crystal  symmetry  method  ρph(77 K) from Ziman's formula (r2SCAN, with any SOC correction) [uOhm cm]
tetragonal Sc-Zr-Os-Cd compound Sc2ZrOs2Cd  P4/mmm, No. 123  the Boltzmann equation for a metal (r2SCAN, scaled by Ziman's formula, with PBEsol's spin-orbit correction)  2.74